DFT results

According to PBEsol, KTlIn2C2 (space group P-6m2) has a minimum optical phonon frequency ω_min at the Γ point (imaginary modes negative) of 33.27 cm^-1.